Bis(cyclopentadienyl)dihydridomolybdenum adsorbed on a-Si$_3$N$_4$ with 4.3 NH$_2$/nm² and 4.3 NH/nm² (1.16 nm² supercell) was studied in transition-state theory on r²SCAN+rVV10 (remark: not checked against measurements; one patch of a glass that a learned potential made; the slab has a lower form), where its Arrhenius activation energy of molecular desorption (250 °C) equals 0.76 eV, its log10 of the prefactor of molecular desorption in s⁻¹ (250 °C) equals 17.2, its log10 of the rate constant of molecular desorption in s⁻¹ (150 °C) equals 8.2, its log10 of the rate constant of molecular desorption in s⁻¹ (250 °C) equals 9.9, its log10 of the rate constant of molecular desorption in s⁻¹ (350 °C) equals 11.1 and its log10 of the rate constant of molecular desorption in s⁻¹ (450 °C) equals 11.9.
HfO$_2$:Sr (monoclinic P21/c, 6.25 cat.% Sr, compensating V_O at 3.12% of O sites, dopants sequentially filling adjacent cation planes ⊥ polar-phase c axis) (no applied stress or strain, modeled with a Hf$_{30}$Sr$_2$O$_{62}$ cell) was studied in HSE06, where its mean static permittivity (at fixed strain) equals 16.8, its lowest principal static permittivity (at fixed strain) equals 14.8, its middle principal static permittivity (at fixed strain) equals 17.1 and its highest principal static permittivity (at fixed strain) equals 18.5.
A Ga atom (bonded to 5 O; 2.93 Å from the defect) at interstitial H (charge -1; as a hydroxyl; nearest metals Ga at 2.5 Å, Ga at 2.6 Å, Ga at 2.6 Å, Ga at 2.6 Å and In at 2.6 Å) in amorphous oxide with a metal composition of In:Ga:Zn = 1:2:1 was studied in r²SCAN (remark: not checked against measurements; a learned potential made the glass; metals trap two of the electrons, and in HSE06 such forms are almost never as stable as charge +1; without the cell's charged background, about 0.2 eV higher per unit of positive charge; with the core hole its sign may differ), where its initial-state Ga 1s binding-energy shift (relative to its element's mean in the defect-free film) equals -0.22 eV and its initial-state Ga 1s binding-energy shift (relative to the same atom without the defect) equals -0.02 eV.
Within PBEsol, charge-compensated Er-doped tetragonal ZrO$_2$ (P42/nmc) with Er on 6.25% of cation sites and vacancies on 1.56% of O sites (in-plane lattice fixed to the polar phase's (001) plane at -2% biaxial strain, most stable orientation of this phase, one Zr$_{30}$Er$_2$O$_{63}$ special quasirandom structure) (remark: the same calculation in r2SCAN+rVV10 missed its lab check) is found to have a mean static permittivity (at fixed strain) of 37.0, a static permittivity normal to the film (at fixed strain, with its fourfold axis in the film's plane) of 46.2, a lowest principal static permittivity (at fixed strain) of 22.3, a middle principal static permittivity (at fixed strain) of 41.5 and a highest principal static permittivity (at fixed strain) of 47.3.
Within r²SCAN, Cl on O's site in a stack of monoclinic ZrO2(010) between TiN(001) electrodes (2.3 Å from the electrode's outer plane at interface 1, at a site bonded to 1 Ti + 2 Zr, 9.2×10¹³ per cm²) (remark: one site in one model; includes another atom's leaving its site; only its sign was checked against measurements) is found to have a shift of the electron barrier (positive if the effective work function rises) of 0.01 eV.
Within PBE0-D3(BJ)//ωB97X-D3(BJ), the H-loss channel forming TaCl$_2$⁻ in DEA to gaseous TaHCl$_2$ (remark: not checked against measurements; a ground state's spin is unsure) is found to have a thermochemical threshold energy at 0 K of 1.63 eV.
A C atom (in C2H6Ga; bonded to 3 H and Ga; one of 2 alike) of reacted GaMe3 (split into C2H6ClGa (with Cl from the slab, with no bond to the surface) and CH3 (on Si)) on Cl/Si(100)-(2×1) (1 ML, one Cl per dimer atom) (adsorbate coverage of 0.85 per nm²) was studied in PBEsol ΔSCF on r²SCAN+rVV10 geometries (remark: its lab check passed, but had no case like this; other products may be lower), where its core-level C 1s binding energy (from the vacuum level of the adsorbate-free surface, calibrated to one measured line) equals 289.24 eV.
Within r²SCAN, a substitutional chlorine impurity (Cl_O) in an amorphous oxide of Ga and Zn in the atomic ratio 5:1 (charge +1, as a chloride ion, with Cl bonded to Zn at 2.33 Å, Ga at 2.38 Å, Zn at 2.44 Å) (remark: a learned potential made the glass) is found to have a highest harmonic wavenumber of the defect's atoms, with the host held of 316 cm-1 and a Bader charge of that Cl of -0.66 e.
Within r²SCAN+rVV10, the band of the bend of OH bonded to Hf and Si (mixed with the bend of OH bonded to Si; motion of the slab's own bonds; 2 modes per cell) at the reacting site before the step Hf-O-H* + SiH3(NiPr2) → Hf-O-SiH3* + HNiPr2 (earlier: HfCl4 binds at O-H and loses Cl as HCl, then H2O replaces the grafted group's Cl with OH, releasing HCl (three times)) on SiO$_2$(101) (α-cristobalite, 4.9 single silanols/nm²) (cell area 1.6 nm²) (remark: not checked against measurements) is found to have an infrared intensity (per cell, field normal to the surface) of 16 km/mol.
a free-standing (100) film of 6 cation layers cut from polar orthorhombic (Pca21) Hf0.5Zr0.5O2 (polar axis c, Hf and Zr in alternate planes, with 1 × (O added as a peroxide) on each face per 26 Å² cell) was studied in r²SCAN+rVV10 (remark: not checked against measurements; rough), where its energy of a triplet state above the singlet equals 3.9 eV.
the aqueous species Sn(H$_3$SiO$_4$)(H$_2$O)$_4$⁺ (roughly square pyramidal, singlet, ligand bound by 1 O, protonated at O ×3; ligand, in any protonation state: silicate) was studied in ωB97M-V/SMD//B3LYP-D4 with no outer waters, where its intrinsic atomic orbital charge on Sn equals 1.18 e, its intrinsic atomic orbital charge on the H3SiO4 ligand equals -0.64 e, its mean intrinsic atomic orbital charge per water ligand equals 0.12 e and its intrinsic atomic orbital charge on the most positive H equals 0.432 e.
Within r²SCAN-D4//ωB97X-D3(BJ), the appearance of H⁺ from gaseous Ir(O)H$_2$ under electron impact (co-products: Ir(O)H + 2 e⁻) (remark: not checked against measurements) is found to have a thermochemical threshold energy at 0 K of 16.54 eV.
Within HSE06-D3//r²SCAN+rVV10, HBr adsorbed on GaN(0001) with OH on 3/4 of the top Ga atoms and H$_2$O on the remaining 1/4 (coverage 0.95 per nm², reacted: split into Br (unbound) and H (on O), 1 Br-H bond opened) (remark: not checked against measurements; the slab has an unscreened polarization field; the surface is metastable, as it has a lower form; other products may be lower) is found to have a reactive adsorption energy from the gas (negative if exothermic) of -1.16 eV.
Within RPBE//rev-vdW-DF2, SiF* + H* → HF* + Si* on the Ni-terminated δ-Ni$_2$Si(100) surface (b < a < c) (remark: not checked against measurements; the surface itself rearranges) is found to have a reaction energy (each species adsorbed separately) of 1.30 eV.
Within optB88-vdW//r²SCAN+rVV10, an inhibitor layer of bis(dimethylamino)dimethylsilane (bound by SiMe2(NMe2)2 + H* → SiC4H12N* + C2H7N) on a-Al$_2$O$_3$ with a surface OH coverage of 7.2 per nm² (1.11 nm² supercell) (remark: r2SCAN+rVV10 missed its lab check on layers' densities and losses; one patch of a glass that a learned potential made; the full layer is bonded otherwise than a lone molecule; the slab has a lower form) is found to have a reaction energy per added molecule (from 0.9 to 1.8 per nm²) of -1.44 eV and a reaction energy per added molecule (from 1.8 to 2.7 per nm²) of -0.59 eV.
wurtzite Zn0.67Mg0.33O with Li on 4.17% of the cation sites and compensating vacancies on 2.08% of the O sites (stress-free, one quasi-random Zn30Mg16Li2O47 cell, single domain) was studied in PBEsol (remark: the same calculation in r2SCAN+rVV10 missed its lab check), where its piezoelectric constant d33 equals 16.9 pm/V, its piezoelectric constant d31 equals -7.6 pm/V, its piezoelectric constant d15 equals -11.4 pm/V and its piezoelectric constant d33,f of a clamped film (along c) equals 8.38 pm/V.
Within scalar-relativistic r²SCAN, a single gas-phase pair of neutral Si and Sn atoms (state: lowest found, ratio: interaction energy / unscreened nuclear repulsion energy) (remark: not checked against measurements; the basis may hold a barely bound electron too tightly) is found to have a screening function (0.45 Å apart) of 0.0791.
An O atom (of a hydroxyl; neighbours Zn at 1.97 Å (which has 4 O), In at 2.14 Å (5 O); H at 0.970 Å; 0.97 Å from the defect) at interstitial H (charge +1; as a hydroxyl; nearest metals Zn at 2.5 Å, Zn at 2.5 Å, In at 2.7 Å, Ga at 2.9 Å and Zn at 3.0 Å) in amorphous oxide with a metal composition of In:Ga:Zn = 1:3:6 (1 eV smearing, energy calibration from the experimental ZnO peak position) was studied in r²SCAN with a full core hole (remark: such values missed their lab check; a learned potential made the glass; the structure isn't a minimum in HSE06), where its onset of the O K-edge absorption (where the cross-section reaches 0.25 Mb) equals 533.17 eV, its centroid of the O K-edge absorption (over 528 to 548 eV) equals 539.03 eV, its peak energy of the O K-edge absorption (1st of 2 peaks) equals 535.7 eV and its peak energy of the O K-edge absorption (2nd of 2 peaks) equals 538.1 eV.
Within rev-vdW-DF2, the reaction CCHC(C)O* → CCC(C)O* + H* on Mo(321) (remark: this method missed its lab check) is found to have an activation barrier from the adsorbed reactant of 0.90 eV.
Within LAK on r²SCAN geometries, an O atom (bonded to 3 Ga; 3.17 Å from the defect) at interstitial H (charge -1; as a hydroxyl; nearest metals Ga at 2.4 Å, Zn at 2.4 Å, Ga at 2.7 Å, Ga at 2.8 Å and Ga at 2.8 Å) in a-GaZnO (Ga:Zn = 1:1) (remark: such values missed their lab check; a learned potential made the glass; metals trap two of the electrons, and in HSE06 such forms are almost never as stable as charge +1; includes a lasting rearrangement of the glass) is found to have a quadrupole coupling C_Q of ¹⁷O of 4.78 MHz.
Within harmonic transition-state theory on r²SCAN+rVV10//rev-vdW-DF2, the surface dissociation step TiBr$_4$* + * → TiBr$_3$* + Br* on N/Ti-terminated TiN(100) (remark: the same calculation in rev-vdW-DF2 missed its lab check on barriers) is found to have a log10 of the forward rate constant in s⁻¹ (200 °C) of 2.0, a log10 of the forward rate constant in s⁻¹ (300 °C) of 3.9, a log10 of the forward rate constant in s⁻¹ (400 °C) of 5.3, a log10 of the backward rate constant in s⁻¹ (300 °C, per site at unit coverages) of 8.3 and a log10 of the reaction probability per collision from the gas (300 °C) of 0.0.
Within r²SCAN, Al- and Nb-codoped o-ZrO$_2$ (Pca2₁), Al at 12.5% and Nb at 12.5% of the cation sublattice (σ = 0, Zr$_{24}$Al$_4$Nb$_4$O$_{64}$ SQS (one configuration), monodomain, direction 1 = longest axis, direction 3 = +P defined from the fluorite structure) (remark: not checked against measurements; uncertain, as one strain is very soft) is found to have a piezoelectric constant d33 of -3.7 pm/V, a piezoelectric constant d31 of -20.1 pm/V, a piezoelectric constant d32 of -2.2 pm/V, a piezoelectric constant d15 of -21.6 pm/V and a piezoelectric constant d24 of 8.0 pm/V.
Within r²SCAN-D4//ωB97X-D3(BJ), the gas-phase dissociative ionization e⁻ + CoCp(CO)(PH3) → CoCp(CO)⁺ + PH3 + 2 e⁻ (remark: not checked against measurements; the double hybrid and the other functionals disagree; a ground state's spin is unsure) is found to have a thermochemical threshold energy at 0 K of 8.87 eV.
Within rev-vdW-DF2, the reaction cyclo[CCCH2CH2CCCH2CH]* + O* → cyclo[CCCH2CHCCCHCH2]* + OH* on Rh(211) is found to have a C-H distance in the transition state (breaking bond) of 1.50 Å, a H-O distance in the transition state (forming bond) of 1.20 Å, a magnitude of the transition state's imaginary frequency (rigid slab) of 1578 cm-1, a net Bader charge on the adsorbate in the transition state of -1.19 e and a zero-point correction to the forward barrier of -0.19 eV.